Formula	System	Functional	Remark	Bulk-referenced ionization potential (average of the two surfaces) [eV]
freestanding ZrO2 membrane with (110) faces and 4 cation layers, derived from the polar oIII polymorph (Pca2_1)	polar axis c, bare	HSE06 on r2SCAN+rVV10 geometries	this method missed its lab check; the k-mesh can miss a band edge	6.81